Calculated properties

Q: What does r²SCAN+rVV10 give for the band of the antisymmetric deformation of CH3 bonded to C (mixed with the scissor of CH2 bonded to C and N; antisymmetric deformation of CH3 bonded to N; 6 modes per cell) at the reacting site after the step O-H* + Hf(NEtMe)4 → O-Hf(NEtMe)3* + HNEtMe on amorphous SiO2 slab bearing 4.1 OH per square nanometer of surface (cell area 1.5 nm²) (remark: one small patch, and a learned potential made the glass; the product may have lower forms)?
A: The relative contribution of the named vibration to the band is 73 %.